Calculated properties

DFT (r2SCAN) run on monoclinic ordered InGa0.5Al0.5Se3(001) surface (C2/c), d_slab = 7.9 Å finished: ionisation energy = 6.0 eV
optB86b-vdW run on monoclinic AgLaCaTe3(110) surface (P2_1/m), d_slab = 7.7 Å (remark: doubtful: it includes the strain energy of another functional's geometry) finished: specific surface energy = 0.7 J m-2
DFT (PBEsol) run on tetragonal Ru2ErSi2(100) surface (I4/mmm), d_slab = 8.3 Å finished: calculated VBM–CBM gap = 0.0 eV
DFT (r2SCAN) run on tetragonal BiIn4Ag15 (P4/mmm), neutral Ag vacancy (V_Ag) (site 3 of 6), periodic cell with 40 atoms finished: average outward movement of the atoms coordinating the defect site = -0.023 angstrom, maximum atomic displacement in the host lattice = 0.112 angstrom
M06-SX run on orthorhombic Al4CO4 (aluminum tetraoxycarbide) (Cmc2_1) finished: calculated largest energy gap near the Fermi level = 5.331 eV, calculated energy gap between occupied and unoccupied states = 5.331 eV
DFT (r2SCAN) run on cubic Cu7P (Fm-3m), neutral Cu vacancy (V_Cu) (next to 10 Cu and 2 P), P-rich case, periodic cell with 32 atoms finished: ΔEf = 0.6 eV
hybrid DFT (HSE06) run on trigonal ordered Si0.5Ge0.25Sn0.25 (P-3m1) finished: calculated largest energy gap near the Fermi level = 0.459 eV, calculated energy gap between occupied and unoccupied states = 0.459 eV
hybrid DFT (HSE06) run on AlB2 (P6/mmm), Ge substituting for Al, 1 in 8 finished: energy of substitution = 2.6 eV
HISS run on orthorhombic Ga2RhMg3 (Immm) finished: calculated VBM–CBM gap = 0.0 eV
SevenNet-l3i5+D3(BJ) (machine-learned potential) run on stannite Cu2ZnGeSe4 (I-42m), Sn substituting for Zn, 1 in 4 finished: energy of substitution = 1.1 eV
DFT (PBEsol) run on monoclinic Y3GeTe2(010) surface (C2/m), d_slab = 12.7 Å finished: workfunction = 3.5 eV
N12 run on tetragonal CuPd6Nb (P4/mmm) finished: DOS within ~0.4 eV of EF = 0.746 states/eV per atom
vdW-DF-cx run on cubic AlCuPtMn(110) surface (F-43m), d_slab = 4.2 Å (remark: doubtful: it includes the strain energy of another functional's geometry) finished: specific surface energy = 2.0 J m-2
r2SCAN-L run on monoclinic ordered CrTi2Ta0.5Nb0.5N4 (C2/m) finished: calculated VBM–CBM gap = 0.0 eV
DFT (r2SCAN) run on Au2SnBi (Pmmn), (100) surface, 8.8 Å film (remark: doubtful) finished: DOS within ~0.2 eV of EF = 0.436 states/eV per atom
DFT (LDA) run on cotunnite hafnium oxide (Pnma), W-on-Hf substitution (W_Hf), 1-in-8 replacement (remark: doubtful: it includes the strain energy of another functional's geometry) finished: energy of substitution = 7.1 eV